r²SCAN+rVV10 predicts that PaPS (Cmmm) (NSP calculation) has a formation enthalpy of -1.5 eV/atom.
DFT-r2SCAN predicts that ScVBO4 (Pnma) has a largest site-resolved magnetic moment of 2.09 μ_B, a Js of 0.00 T and a lowest energy among non-FM spin configurations, referenced to FM of -21 meV per magnetic atom.